Computed values

crystal, space group, system, theory, result
thorium iron germanide ThFe2Ge2, I4/mmm, -, r²SCAN, E_form -0.4 eV atom⁻¹
"ZrN/1.8 nm HfO2/0.7 nm SiO2 gate stack (cap plane: 3 Zr, O-plane vacancies: 3, contact-plane vacancies: 4)", -, -, GGA-PBE, work of separation 8.03 J/m^2
ThOsIrSiP, P4/nmm, (100) surface, RPBE, E_ads(N) from RPBE -0.70 eV
10-µm-thick wurtzite SiC drift layer doped at 7×10¹⁵ cm⁻³, -, -, VASP (PBE), reverse breakdown voltage VBR 1010 V; critical breakdown field 1.63 MV/cm; E-field for an electron avalanche coefficient of 10⁴ cm⁻¹ 1.77 MV/cm
platinum boride Pt2B, Pnnm, -, r²SCAN, E_form -0.3 eV atom⁻¹
PaAu2Pb intermetallic, Fm-3m, -, r²SCAN, V/N 23 Å³/atom
potassium aluminum arsenide K3Al2As3, F-43m, -, r2SCAN+rVV10, largest atomic magnetic moment 0.14 Bohr magnetons; net magnetization 0.04 T; Fermi-level spin polarization magnitude 100 %; energy by which FM order is favored over the best competing order 37 meV per magnetic atom
CsRbZnO2, C2/m, -, r²SCAN, V/N 25 Å³/atom
"AlN with Mg impurities at 10^18 cm⁻³, grown at 1400 °C under conditions corresponding to 1 on a scale from anion-poor (0) to anion-rich (1)", -, -, our DFT code (r2SCAN), Fermi level at 300 K 0.208 eV; acceptor level measured from the valence-band edge 0.309 eV; dopant supersaturation -0.860 eV
"HfO2: monoclinic HfO2 with 1 Ti added, and 1 Hf and 1 O removed, structure ac15f7", -, -, our DFT code (PBEsol), energy relative to the initial configuration -0.48 eV
potassium niobium sulfide KNb2S4, Pmm2, -, r²SCAN, V/N 23 Å³/atom
"Si: the Si(001) surface with 1 B, 2 Cl and 3 Si added, structure 4dcfb8", -, -, our DFT code (PBEsol), energy relative to the initial configuration -2.90 eV